Computed values

Nb/Mo(110), single adatom at a close-packed step was studied in r2SCAN+rVV10 (remark: the slab's magnetism may be an artefact), where its distance to the nearest Mo atom (at the step's foot) equals 2.48 Å, its Bader charge (at the step's foot) equals 0.36 e and its magnitude of its Hirshfeld spin moment (at the step's foot) equals 0.01 μB.